1. EuIO6Zn in P312, #149: DFT-r2SCAN ΔH_f -1.5 eV atom⁻¹
2. GaMnSe3 in C2/m, #12: r2SCAN+rVV10 ΔH_f -0.7 eV atom⁻¹
3. Co2InU2 in P4/mbm, #127: DFT-r2SCAN ΔH_f -0.1 eV atom⁻¹
4. Ru2IrGa4 in I4/mmm: DFT-r2SCAN ΔH_f -0.4 eV atom⁻¹
5. BCaPdPt2 in P4/mmm, #123: DFT-r2SCAN ΔH_f -0.7 eV atom⁻¹
6. Ag5Y2Zn5 in Pmmm, #47: DFT-r2SCAN ΔH_f -0.3 eV atom⁻¹
7. BaCl6Np in R-3, #148: r2SCAN+U ΔH_f -2.4 eV atom⁻¹
8. CaGa3Zn in I4mm, #107: DFT-r2SCAN ΔH_f -0.4 eV atom⁻¹
9. Ga2Ti2V in P4/mbm, #127: DFT-r2SCAN ΔH_f -0.4 eV atom⁻¹
10. ordered BaIn0.75Al0.25 in Pmm2, #25: DFT-r2SCAN ΔH_f -0.5 eV atom⁻¹
11. Li2InCrO4 in I-4m2: r2SCAN+U ΔH_f -2.2 eV atom⁻¹
12. Co5Ni7 in Cmmm, #65: DFT-r2SCAN ΔH_f 0.0 eV atom⁻¹
13. Fr2O3Rh in Cmcm, #63: r2SCAN+rVV10 ΔH_f -1.1 eV atom⁻¹
14. Ca2C2At in C2/c: DFT-r2SCAN ΔH_f -0.6 eV atom⁻¹
15. ordered SnTe0.5S0.5 in R-3m, #166: r2SCAN+rVV10 ΔH_f -0.3 eV atom⁻¹
16. LaS4Sc2 in Cmcm, #63: DFT-r2SCAN ΔH_f -2.3 eV atom⁻¹